Computed values

| Crystal | Symmetry | Case | Theory | Remark | Result |
|---|---|---|---|---|---|
| Fe3Si4 | C2/m | - | PBEsol | - | density of states within about 0.2 eV of the Fermi level 0.836 states/eV per atom; spin polarisation near the Fermi level 0.58 %; shear modulus (Hill average) 83.73 GPa; Young's modulus (Hill average) 218.2 GPa; largest spin moment on one atom 0.349 μB; Poisson's ratio (Hill average) 0.303 |
| SnIn5 | R32 | - | BEEF-vdW | - | density of states within about 0.2 eV of the Fermi level 0.498 states/eV per atom |
| YRhZn | - | (10-10) film, about 12 Å thick (on the ordered crystal's own axes), with Pd for the outermost Rh | BEEF-vdW | doubtful | density of states within about 0.2 eV of the Fermi level 0.513 states/eV per atom |
| MoTaN (101) surface | P4/nmm | film 5.7 angstroms in thickness | HSE06 | - | density of states within about 0.2 eV of the Fermi level 0.518 states/eV per atom |